Computed values

## ScInTe3 in P3m1
r2SCAN+D3(BJ) results
directionally averaged hole effective mass (harmonic mean): 0.655 mₑ

## BiFeO3 in R3c, +1% biaxial strain in the (0001) plane
MACE-MPA-0 (machine-learned potential) results
remark: not the ground state
E_strain: 2.342 meV per atom
average of the two in-plane principal stresses (tension taken as positive): 2.814 GPa

## Si2N2O in Cmc21, -2.4% uniaxial strain along [100]
HSE06@PBE results
calculated lowest direct bandgap: 6.790 eV

## cubic NSc3Y in No. 221
PET-OMat-S (machine-learned potential) results
remark: without LO-TO splitting
highest Γ-point phonon frequency: 268 cm-1